Computed values

## hydroxylated monoclinic HfO2(001), with 7.6 bridging OH per nm², then modified (added HF: 5.7 per nm²), recoil ejection of HfF from the surface, outward normal recoil direction for the entire HfF unit, held by 5 Hf-O and 1 Hf-F bonds to the surface, Hf 1.93 Å below the uppermost atom, 1.06 nm² slab at 0 K
r²SCAN molecular dynamics results
remark: not checked against measurements; may be off, as the trajectory didn't conserve energy well; it's so stretched that it may come apart
outward kinetic energy left to the HfF2(OH)2(OH2) once it has escaped (estimated after a recoil of 13.02 eV): 0.11 eV